GaSn3As5 [R3m] by r2SCAN+rVV10 → formation energy -0.12 eV/atom
Ba3RuO5 [P4/mmm] by DFT-r2SCAN → formation energy -2.40 eV/atom
SrAl2Si2 [P-3m1] by DFT-r2SCAN → formation energy -0.36 eV/atom
CuInAlTe4 [P21] by r2SCAN+rVV10 → formation energy -0.36 eV/atom
SrFeAlGe2 [P3m1] by DFT-r2SCAN → formation energy -0.28 eV/atom
CBi2 [P2/m] by r2SCAN+rVV10 → formation energy 0.04 eV/atom
Fe3(PO4)(OH)6·3H2O [C2] by r2SCAN+U+rVV10 → formation energy -1.40 eV/atom
Y2NiSiO6 [Pca21] by r2SCAN+U → formation energy -3.15 eV/atom
Sn8W8Se41 [P1], spin polarisation off by r2SCAN+rVV10 → formation energy -0.42 eV/atom
Ga2SiTe [I-42d] by r2SCAN+rVV10 → formation energy -0.18 eV/atom
MnVO3 [Cc] by r2SCAN+U → formation energy -2.27 eV/atom
MnSi2B2O8 [P-1] by r2SCAN+U → formation energy -2.78 eV/atom